Calculated properties

formula & method & remark & activation barrier relative to the adsorbed reactant [eV] \\
\hline
the reaction Si(CH3)2(N(CH3)2)* → Si(CH3)(N(CH3)2)* + CH3* on Mo(110) & optB88-vdW//rev-vdW-DF2 & the same calculation in rev-vdW-DF2 missed its lab check & 0.61 \\
BH(a) → B(a) + H(a) dissociation step on the Ru(10$\bar{1}$1) facet & RPBE//rev-vdW-DF2 & - & 0.18 \\
elementary step cyclo[CH(O)CHCH$_{2}$CHCHCH]* → cyclo[CCH(O)CHCHCHCH$_{2}$]* + H* on the Rh(211) surface & optB88-vdW//rev-vdW-DF2 & the same calculation in rev-vdW-DF2 missed its lab check & 0.60 \\